At the r2SCAN meta-GGA level, Mo (Im-3m) (under equibiaxial tensile strain in the (110) plane, relaxed along the normal) (remark: not checked against measurements) shows an ideal biaxial strength (first maximum of the true stress) of 23.2 GPa, a nominal equibiaxial strain at the stress maximum of 9.4 % and an ideal-strength-to-biaxial-modulus ratio of 0.052. According to HSE06 on r²SCAN geometries, an O atom (neighbours Ga at 1.89 Å (which has 3 O), Ga at 2.03 Å (5 O), In at 2.29 Å (6 O); 2.49 Å from the defect) at an O vacancy (charge +1; the missing O was bonded to 3 Ga; nearest metals Ga at 1.6 Å, Ga at 1.8 Å, Ga at 2.1 Å, Ga at 3.2 Å and Ga at 3.9 Å) in a-InGaO (In:Ga = 1:5) (remark: not checked against measurements; a learned potential made the glass; this form is never the stable one in HSE06) has a ¹⁷O a$_{iso}$ of -45.7 MHz, a principal value of A(¹⁷O) with the smallest magnitude of -31.3 MHz, a ¹⁷O hyperfine tensor eigenvalue of second-largest magnitude of -31.8 MHz and a ¹⁷O hyperfine tensor eigenvalue of greatest magnitude of -74.0 MHz.